Relaxed structures from a DFT study of the Zn vacancy at the perfect basal screw dislocation in ZnO (P63mc)

They can include metastable forms and reference structures, such as a clean host or a free molecule. Learned potentials proposed many of the starting structures, and made any amorphous part.

The defect in the dipole's cell (O288Zn287, charge -2), relaxed in r2SCAN:
575
Lattice="16.8602 -15.5683 1.6174 16.7856 15.5684 -1.618 0 0 12.941" pbc="T T T"
O 23.554 7.446 -0.656
Zn 10.481 8.079 -0.667
Zn 23.589 5.45 -0.547
O 12.344 7.455 -0.478
Zn 21.71 8.088 -0.462
O 21.703 10.075 -0.462
Zn 12.335 10.704 -0.502
O 21.688 4.914 -0.35
Zn 12.355 5.484 -0.399
O 17.947 7.49 -0.377
Zn 16.079 8.103 -0.383
O 16.082 10.075 -0.4
Zn 17.946 10.707 -0.383
O 16.088 4.881 -0.297
Zn 17.956 5.515 -0.28
O 17.943 12.681 -0.313
Zn 16.068 13.311 -0.317
O 12.332 2.256 -0.178
O 25.991 2.248 -0.14
O 17.938 2.295 -0.106
Zn 16.076 2.908 -0.114
Zn 21.625 2.941 -0.147
O 16.138 -0.303 0.142
Zn 18.009 0.327 0.143
O 21.722 -0.317 0.214
Zn 12.381 0.292 0.203
O 3.935 2.28 0.199
Zn 30.12 2.928 0.173
O 18.016 -2.888 0.31
Zn 16.144 -2.277 0.304
O 12.389 -2.919 0.387
Zn 21.758 -2.274 0.405
O 10.536 -0.33 0.417
Zn 23.58 0.362 0.354
Zn 7.712 2.842 0.455
O 23.617 -2.888 0.617
Zn 10.527 -2.302 0.592
O 7.719 4.819 0.581
O 10.534 -5.512 0.683
Zn 23.633 -4.856 0.653
Zn 26.415 5.377 0.667
O 27.345 -5.52 0.914
Zn 6.788 -4.88 0.982
O 6.777 -2.893 1.013
Zn 27.336 -2.192 1.005
Zn 9.552 5.455 0.999
O 9.549 7.43 0.952
Zn 24.521 8.053 0.964
O 27.329 -0.231 1.124
O 24.533 4.824 1.065
Zn 13.278 8.091 1.139
O 13.281 10.06 1.108
O 29.184 -2.9 1.203
Zn 4.914 -2.287 1.222
Zn 24.587 2.838 1.173
O 13.294 4.859 1.219
O 15.147 7.472 1.236
O 20.749 7.499 1.155
Zn 18.886 8.111 1.242
O 18.886 10.087 1.234
Zn 15.142 10.699 1.22
Zn 20.761 10.69 1.156
Zn 6.776 0.329 1.289
O 9.485 2.22 1.254
O 18.888 4.901 1.338
Zn 15.156 5.499 1.323
Zn 20.764 5.523 1.272
O 15.144 12.665 1.296
Zn 18.884 13.298 1.306
O 4.93 -0.309 1.426
Zn 29.187 0.383 1.384
Zn 13.277 2.891 1.441
O 32.945 -0.291 1.461
Zn 1.16 0.33 1.481
O 15.141 2.278 1.507
O 20.702 2.294 1.48
Zn 18.862 2.928 1.52
O 15.235 -13.264 1.7
Zn 18.933 -12.651 1.74
O 29.291 2.252 1.735
O 13.333 -0.327 1.824
O 18.939 -0.296 1.767
Zn 15.193 0.306 1.758
Zn 20.813 0.344 1.825
Zn 4.879 2.905 1.818
O 18.965 -10.677 1.908
Zn 15.226 -10.055 1.911
O 15.205 -2.899 1.922
Zn 18.955 -2.265 1.928
O 13.375 -10.658 2.004
Zn 20.828 -10.06 1.995
O 15.231 -8.074 1.992
Zn 18.963 -7.459 2.003
O 18.965 -5.483 2.003
Zn 15.212 -4.879 2.005
O 20.817 -2.893 2.031
Zn 13.328 -2.305 2.006
O 24.617 -0.246 1.978
Zn 9.547 0.303 2.023
O 6.709 2.232 2.046
O 20.83 -8.087 2.099
Zn 13.347 -7.486 2.088
O 13.351 -5.497 2.099
Zn 20.835 -4.864 2.091
O 9.568 -2.928 2.21
Zn 24.583 -2.198 2.216
Zn 6.772 5.461 2.203
O 9.565 -8.129 2.256
Zn 24.56 -7.489 2.29
O 24.562 -5.518 2.265
Zn 9.589 -4.923 2.311
O 27.324 5.118 2.313
Zn 26.413 -4.861 2.531
O 7.721 -5.515 2.595
O 26.401 -2.901 2.598
Zn 7.742 -2.281 2.637
O 10.506 4.831 2.617
O 23.56 7.446 2.58
Zn 10.481 8.078 2.568
Zn 23.599 5.448 2.678
Zn 12.346 10.681 2.734
O 3.967 -2.897 2.836
Zn 30.128 -2.267 2.823
Zn 26.45 0.524 2.753
O 23.539 2.291 2.845
Zn 12.357 5.485 2.838
O 12.347 7.456 2.759
Zn 21.714 8.089 2.772
O 16.081 10.076 2.838
O 21.702 10.076 2.773
O 7.789 -0.3 2.862
Zn 10.48 2.871 2.871
O 16.092 4.879 2.94
O 21.703 4.903 2.882
O 17.948 7.489 2.86
Zn 16.08 8.103 2.854
Zn 17.947 10.706 2.853
O 17.945 12.68 2.923
Zn 16.069 13.309 2.912
O 30.156 -0.323 2.999
Zn 17.959 5.515 2.959
O 2.117 -0.298 3.092
Zn 3.98 0.327 3.051
Zn 31.985 0.351 3.08
O 12.333 2.254 3.058
O 17.939 2.294 3.144
Zn 16.078 2.908 3.127
Zn 21.713 2.924 3.055
Zn 16.112 -12.655 3.346
Zn 30.041 2.918 3.338
O 17.999 -13.272 3.354
O 16.137 -0.304 3.379
O 21.778 -0.279 3.439
Zn 12.381 0.29 3.436
Zn 18.006 0.326 3.382
O 3.935 2.279 3.433
O 16.167 -10.676 3.529
Zn 18.023 -10.056 3.526
O 18.014 -2.887 3.549
Zn 16.143 -2.278 3.538
O 21.765 -10.691 3.611
Zn 12.377 -10.121 3.628
O 18.029 -8.079 3.621
Zn 16.153 -7.465 3.616
O 16.16 -5.486 3.625
Zn 18.025 -4.862 3.619
O 12.387 -2.937 3.622
Zn 21.777 -2.248 3.634
Zn 23.653 0.389 3.568
O 12.431 -8.082 3.699
Zn 21.774 -7.469 3.716
O 21.775 -5.495 3.706
Zn 12.38 -4.929 3.717
O 10.537 -0.336 3.65
Zn 7.714 2.84 3.69
O 23.629 -2.88 3.831
Zn 10.529 -2.308 3.822
O 7.72 4.818 3.816
O 23.625 -8.131 3.908
Zn 10.526 -7.606 3.9
O 10.531 -5.562 3.92
Zn 23.637 -4.848 3.878
Zn 26.344 5.485 3.884
O 26.139 2.016 3.993
O 27.345 -5.521 4.148
Zn 6.786 -4.878 4.209
O 6.776 -2.89 4.246
Zn 27.352 -2.262 4.221
Zn 9.552 5.457 4.234
O 9.548 7.433 4.188
Zn 24.491 8.082 4.207
O 27.404 -0.338 4.341
O 24.51 4.857 4.334
O 29.212 -2.93 4.441
O 20.755 7.493 4.39
Zn 13.281 8.091 4.379
O 13.284 10.059 4.355
Zn 20.762 10.693 4.391
Zn 4.914 -2.285 4.456
Zn 6.778 0.326 4.523
O 9.486 2.217 4.487
Zn 24.483 2.87 4.516
O 13.296 4.858 4.454
Zn 20.775 5.514 4.501
O 15.149 7.471 4.472
Zn 18.892 8.108 4.477
O 18.888 10.085 4.469
Zn 15.142 10.706 4.456
O 15.143 12.674 4.533
Zn 18.884 13.298 4.54
Zn 29.204 0.344 4.609
O 18.899 4.896 4.572
Zn 15.159 5.498 4.56
O 4.931 -0.308 4.66
O 32.955 -0.293 4.692
Zn 1.168 0.33 4.713
O 15.144 2.278 4.746
O 20.763 2.306 4.694
Zn 13.28 2.891 4.677
Zn 18.906 2.922 4.746
O 15.196 -13.261 4.971
Zn 18.934 -12.65 4.968
O 18.961 -0.288 4.996
Zn 15.193 0.307 4.994
Zn 20.837 0.351 5.049
O 29.17 2.3 5.016
O 18.967 -10.677 5.143
Zn 15.211 -10.065 5.142
O 13.333 -0.326 5.057
Zn 4.881 2.905 5.05
Zn 20.828 -10.059 5.229
O 15.225 -8.081 5.235
Zn 18.965 -7.457 5.235
O 18.969 -5.481 5.236
Zn 15.211 -4.877 5.239
O 15.205 -2.898 5.158
Zn 13.328 -2.304 5.231
Zn 18.964 -2.261 5.159
O 24.57 -0.282 5.238
Zn 27.32 2.966 5.191
O 13.368 -10.683 5.257
O 20.83 -8.086 5.334
Zn 13.342 -7.481 5.313
O 13.351 -5.494 5.342
Zn 20.838 -4.859 5.32
O 20.827 -2.886 5.252
Zn 9.548 0.3 5.256
O 6.71 2.231 5.281
O 9.569 -2.928 5.441
Zn 6.773 5.463 5.437
Zn 24.559 -7.484 5.523
O 24.559 -5.512 5.497
Zn 9.588 -4.926 5.522
Zn 24.578 -2.23 5.45
O 27.339 4.905 5.506
O 9.552 -8.063 5.558
O 7.715 -5.493 5.833
Zn 26.415 -4.868 5.77
O 26.399 -2.908 5.837
Zn 26.357 0.504 5.85
O 23.552 7.467 5.832
Zn 10.483 8.081 5.804
Zn 7.741 -2.284 5.872
O 10.505 4.831 5.851
Zn 23.577 5.478 5.949
O 12.345 7.454 5.994
Zn 21.702 8.097 6.013
O 21.7 10.081 6.011
Zn 12.338 10.711 5.965
O 3.968 -2.895 6.072
Zn 30.129 -2.255 6.051
O 7.789 -0.302 6.098
Zn 10.479 2.87 6.105
O 21.695 4.904 6.128
Zn 12.356 5.483 6.071
O 17.952 7.487 6.095
Zn 16.084 8.105 6.088
O 16.083 10.079 6.073
Zn 17.95 10.706 6.088
O 30.163 -0.294 6.23
O 23.507 2.273 6.182
O 16.098 4.879 6.175
Zn 17.967 5.511 6.192
O 17.947 12.68 6.158
Zn 16.073 13.307 6.151
O 2.119 -0.297 6.328
Zn 3.983 0.328 6.286
Zn 32.012 0.337 6.314
O 12.332 2.255 6.291
Zn 21.69 2.93 6.332
O 17.965 2.298 6.369
Zn 16.098 2.906 6.358
O 18.008 -13.273 6.588
Zn 16.133 -12.64 6.564
O 16.146 -0.3 6.61
Zn 18.016 0.329 6.61
Zn 30.134 2.938 6.599
O 21.75 -0.29 6.684
Zn 12.381 0.29 6.67
O 3.941 2.28 6.667
O 16.17 -10.668 6.764
O 21.767 -10.691 6.845
Zn 12.402 -10.056 6.844
Zn 18.027 -10.05 6.758
Zn 16.157 -7.461 6.846
O 18.019 -2.885 6.778
Zn 16.147 -2.275 6.771
Zn 23.614 0.363 6.83
O 12.4 -8.073 6.941
O 18.031 -8.075 6.855
Zn 21.773 -7.467 6.949
O 16.162 -5.482 6.858
O 21.772 -5.493 6.94
Zn 18.028 -4.86 6.852
O 12.391 -2.913 6.858
Zn 21.766 -2.257 6.871
O 10.536 -0.331 6.885
O 26.311 2.323 6.876
Zn 7.714 2.844 6.924
Zn 12.396 -4.893 6.951
O 23.625 -8.128 7.142
Zn 10.526 -7.482 7.148
Zn 23.635 -4.851 7.115
O 23.621 -2.882 7.075
Zn 10.526 -2.304 7.052
O 7.721 4.821 7.05
Zn 26.362 5.479 7.115
O 10.534 -5.491 7.165
O 27.349 -5.518 7.386
Zn 27.333 -2.2 7.438
O 9.55 7.434 7.423
Zn 24.508 8.075 7.45
Zn 6.784 -4.873 7.453
O 6.776 -2.887 7.486
O 27.339 -0.251 7.537
Zn 9.554 5.459 7.469
O 24.533 4.86 7.565
O 20.754 7.493 7.632
Zn 13.278 8.098 7.608
O 13.28 10.068 7.58
Zn 20.761 10.694 7.631
O 29.189 -2.893 7.667
Zn 4.913 -2.284 7.692
O 9.486 2.221 7.723
O 13.295 4.86 7.689
O 15.145 7.475 7.703
Zn 18.891 8.108 7.715
O 18.888 10.086 7.706
Zn 15.14 10.707 7.689
Zn 6.779 0.329 7.757
Zn 29.179 0.348 7.833
Zn 24.581 2.862 7.766
O 18.899 4.897 7.812
Zn 15.157 5.501 7.788
Zn 20.774 5.515 7.753
O 15.138 12.678 7.767
Zn 18.884 13.299 7.778
O 4.931 -0.307 7.897
O 32.957 -0.293 7.933
Zn 13.28 2.892 7.908
Zn 1.174 0.329 7.951
O 15.145 2.28 7.97
O 20.76 2.305 7.962
Zn 18.904 2.923 7.993
O 15.216 -13.265 8.191
Zn 18.942 -12.648 8.201
O 18.948 -0.291 8.234
Zn 15.198 0.31 8.226
O 29.221 2.304 8.227
O 13.336 -0.317 8.293
Zn 20.819 0.351 8.296
Zn 4.884 2.907 8.286
O 18.967 -10.675 8.376
Zn 15.221 -10.05 8.374
O 15.207 -2.894 8.391
Zn 18.958 -2.262 8.396
Zn 27.373 2.951 8.415
O 13.362 -10.661 8.471
Zn 20.83 -10.059 8.462
O 15.222 -8.071 8.467
Zn 18.965 -7.455 8.47
O 18.966 -5.48 8.471
Zn 15.215 -4.871 8.473
O 20.821 -2.889 8.491
Zn 13.332 -2.292 8.471
O 24.592 -0.265 8.477
Zn 9.549 0.304 8.491
O 6.712 2.234 8.515
O 20.83 -8.087 8.567
Zn 13.347 -7.467 8.55
O 13.351 -5.486 8.573
Zn 20.836 -4.861 8.557
O 24.565 -5.513 8.73
O 9.566 -2.903 8.681
Zn 24.569 -2.225 8.688
O 27.36 4.914 8.721
Zn 6.775 5.465 8.672
O 9.576 -8.097 8.765
Zn 24.562 -7.485 8.757
Zn 9.581 -4.887 8.775
Zn 26.415 -4.852 8.998
Zn 10.48 8.089 9.039
O 7.723 -5.501 9.071
O 26.404 -2.887 9.06
Zn 7.735 -2.27 9.11
O 10.506 4.834 9.087
O 23.565 7.447 9.065
Zn 26.393 0.408 9.179
Zn 23.601 5.448 9.2
O 12.343 7.462 9.227
Zn 21.717 8.09 9.248
O 21.705 10.077 9.245
Zn 12.342 10.696 9.201
O 3.968 -2.894 9.309
Zn 30.124 -2.255 9.286
O 7.788 -0.293 9.336
Zn 10.479 2.873 9.341
Zn 12.356 5.489 9.305
O 17.945 7.491 9.329
Zn 16.077 8.106 9.322
O 16.078 10.079 9.305
Zn 17.946 10.706 9.323
O 23.584 2.289 9.435
O 16.088 4.882 9.408
O 21.711 4.896 9.365
Zn 17.955 5.516 9.423
O 17.943 12.681 9.393
Zn 16.068 13.307 9.39
O 30.141 -0.291 9.451
Zn 3.982 0.328 9.523
O 12.333 2.259 9.525
O 2.119 -0.298 9.567
Zn 31.998 0.332 9.551
O 17.937 2.293 9.594
Zn 16.078 2.91 9.59
Zn 21.75 2.917 9.579
O 18.016 -13.273 9.82
Zn 16.148 -12.641 9.802
O 16.138 -0.302 9.847
Zn 18.008 0.328 9.849
Zn 30.146 2.931 9.847
O 21.752 -0.29 9.916
Zn 12.384 0.296 9.907
O 3.944 2.281 9.901
O 16.166 -10.668 9.993
Zn 18.028 -10.051 9.993
O 18.016 -2.885 10.015
Zn 16.144 -2.275 10.008
O 26.388 2.261 9.966
O 21.768 -10.688 10.08
Zn 12.422 -10.047 10.091
O 18.03 -8.075 10.088
Zn 16.158 -7.456 10.081
O 16.16 -5.479 10.093
Zn 18.028 -4.86 10.088
O 12.39 -2.912 10.092
Zn 21.766 -2.256 10.108
O 10.538 -0.322 10.122
Zn 23.61 0.38 10.067
O 12.408 -8.067 10.171
Zn 21.773 -7.474 10.184
O 21.769 -5.501 10.173
Zn 12.394 -4.892 10.187
Zn 7.713 2.844 10.159
Zn 23.633 -4.865 10.348
O 23.617 -2.899 10.3
Zn 10.529 -2.292 10.294
O 7.72 4.821 10.286
O 23.628 -8.125 10.378
Zn 10.53 -7.493 10.38
O 10.532 -5.502 10.394
Zn 26.374 5.46 10.351
O 27.341 -5.507 10.621
Zn 6.787 -4.873 10.689
O 6.777 -2.888 10.721
Zn 27.34 -2.255 10.692
Zn 9.552 5.459 10.704
O 9.549 7.435 10.656
Zn 24.517 8.069 10.682
O 27.349 -0.307 10.814
O 24.558 4.811 10.803
Zn 13.276 8.097 10.847
O 13.278 10.067 10.821
O 29.201 -2.909 10.903
Zn 4.913 -2.283 10.929
O 13.292 4.861 10.923
O 15.144 7.475 10.939
O 20.749 7.496 10.858
Zn 18.887 8.11 10.947
O 18.886 10.087 10.939
Zn 15.14 10.702 10.927
Zn 20.761 10.691 10.864
Zn 6.776 0.332 10.995
O 9.485 2.223 10.959
O 18.886 4.9 11.041
Zn 15.154 5.502 11.026
Zn 20.761 5.517 10.97
O 15.14 12.67 11.005
Zn 18.883 13.298 11.013
O 4.93 -0.307 11.134
Zn 29.183 0.329 11.086
Zn 24.675 2.791 11.101
Zn 13.275 2.894 11.145
O 32.946 -0.294 11.168
Zn 1.163 0.327 11.187
O 15.139 2.28 11.208
O 20.714 2.298 11.153
Zn 18.872 2.926 11.211
O 15.226 -13.269 11.419
Zn 18.946 -12.648 11.438
O 13.333 -0.32 11.529
O 18.944 -0.293 11.468
Zn 15.195 0.31 11.463
Zn 20.82 0.354 11.531
O 29.225 2.286 11.454
Zn 4.878 2.906 11.526
O 18.967 -10.675 11.61
Zn 15.228 -10.049 11.614
O 15.205 -2.894 11.627
Zn 18.959 -2.263 11.632
Zn 27.394 2.91 11.645
O 13.372 -10.667 11.706
Zn 20.831 -10.06 11.699
O 15.224 -8.071 11.699
Zn 18.966 -7.458 11.705
O 18.964 -5.484 11.706
Zn 15.215 -4.871 11.71
O 20.819 -2.898 11.723
Zn 13.33 -2.295 11.71
O 24.545 -0.314 11.697
Zn 9.548 0.306 11.729
O 20.831 -8.087 11.804
Zn 13.349 -7.466 11.791
O 13.351 -5.486 11.806
Zn 20.836 -4.869 11.791
O 6.709 2.236 11.752
O 9.568 -2.907 11.914
Zn 24.556 -2.258 11.923
O 27.372 4.874 11.943
Zn 6.772 5.463 11.908
O 9.58 -8.112 11.987
Zn 24.56 -7.481 11.996
O 24.562 -5.507 11.972
Zn 9.585 -4.893 12.011
Zn 26.415 -4.853 12.246
O 7.726 -5.507 12.303
O 26.402 -2.886 12.321
Zn 7.737 -2.273 12.345
O 10.504 4.832 12.322
Zn 26.336 0.353 12.417
O 3.966 -2.896 12.543
Zn 30.125 -2.266 12.53
O 7.788 -0.294 12.57
O 23.382 2.224 12.621
Zn 10.478 2.872 12.577
O 30.14 -0.313 12.692
O 2.114 -0.298 12.801
Zn 3.977 0.327 12.759
Zn 31.983 0.343 12.791
Zn 16.152 -12.64 13.038
O 18.021 -13.274 13.052
O 16.172 -10.666 13.228
Zn 18.032 -10.051 13.23
O 21.765 -10.69 13.317
Zn 12.424 -10.058 13.335
O 18.033 -8.076 13.324
Zn 16.16 -7.459 13.318
O 16.16 -5.481 13.328
Zn 18.028 -4.862 13.324
O 12.407 -8.074 13.4
Zn 21.772 -7.47 13.422
O 21.769 -5.496 13.412
Zn 12.394 -4.901 13.426
O 23.625 -8.128 13.613
Zn 10.526 -7.51 13.616
